According to DFT (PBEsol), a Mn substitutional on Mg (MnMg) (9-fold site) in Mg4CaBa3 [P4/mmm] (1/16 substitution) has a density of states N(E) averaged over approximately EF ± 0.4 eV of 0.982 states/eV per atom, a spin polarisation in the vicinity of the Fermi level of -4.96 %, a total spin magnetic moment of the cell of 4.504 μB and a highest spin moment of any atom of 4.404 μB.
At the HISS level, BiGaSr4 [C2/c] shows a density of states N(E) averaged over approximately EF ± 0.4 eV of 0.519 states/eV per atom.
According to HISS, Al2Mn2LaC [P4/mmm] has a density of states N(E) averaged over approximately EF ± 0.4 eV of 0.274 states/eV per atom, a spin polarisation in the vicinity of the Fermi level of -1.52 % and a highest spin moment of any atom of 3.172 μB.
According to r2SCAN+SOC, ZrNi4Cu [F-43m] has a density of states N(E) averaged over approximately EF ± 0.4 eV of 0.660 states/eV per atom.
According to DFT (PBEsol), a neutral vacancy on the N sublattice (v_N) (site 4 of 6) in VZr2Hf3N6 [P4mm] (48 atoms per supercell) (remark: not the ground state; doubtful) has a density of states N(E) averaged over approximately EF ± 0.4 eV of 0.402 states/eV per atom, a spin polarisation in the vicinity of the Fermi level of 13.59 %, a total spin magnetic moment of the cell of 1.992 μB and a highest spin moment of any atom of 1.308 μB.
According to DFT (PBEsol), CuZn [Fd-3m] has a density of states N(E) averaged over approximately EF ± 0.4 eV of 0.272 states/eV per atom.
According to DFT (PBEsol), Pt4Pd5Ge4 [P-1] has a density of states N(E) averaged over approximately EF ± 0.4 eV of 0.344 states/eV per atom.
According to LAK, CrGeO4 [I41md] has a density of states N(E) averaged over approximately EF ± 0.4 eV of 0.154 states/eV per atom, a spin polarisation in the vicinity of the Fermi level of 96.79 % and a highest spin moment of any atom of 2.227 μB.
According to hybrid DFT (HSE06), Ta2V3Co [R-3m] has a density of states N(E) averaged over approximately EF ± 0.4 eV of 0.777 states/eV per atom.
At the HSE12s level, an In substitutional on Mg (InMg) in Au2YMg [Fm-3m] (1/8 substitution) shows a density of states N(E) averaged over approximately EF ± 0.4 eV of 0.452 states/eV per atom.
According to mBEEF, a neutral Ti-on-Rh antisite in YTi2Rh2 [I4/mmm] (25-atom cell) has a density of states N(E) averaged over approximately EF ± 0.4 eV of 0.915 states/eV per atom.
According to hybrid DFT (HSE06), Ca substituting for Mg (11-fold site) in Mg4Ag2Cu [R-3m] (1 in 16) has a density of states N(E) averaged over approximately EF ± 0.4 eV of 0.301 states/eV per atom.